Calculated properties

a free-standing (001) film of 3 cation layers cut from α-PbO2-type (Pbcn) TiO2, indexed on a 4.5 × 5.5 × 4.9 Å cell, bare; PBEsol on r²SCAN+rVV10 geometries (remark: not checked against measurements; these methods wrongly put other TiO2 phases below rutile); energy above the bulk P42/mnm rutile phase 665.4 meV per cation; relative energy of the corresponding bulk phase (bulk rutile, P42/mnm, taken as zero) -23.0 meV per cation